Calculations on Al on Zr's site near the interface of amorphous ZrO2 on amorphous Al2O3 (4.7 Å into the amorphous ZrO2 from interface 1, at a site bonded to 6 O) with TASK (remark: one site in one model; a metastable level in HSE06; the glass itself may hold the carrier; the same calculation in HSE06 missed its lab check) yield an E(0/-1) − E_V, with E_V of amorphous ZrO2 of 0.11 eV.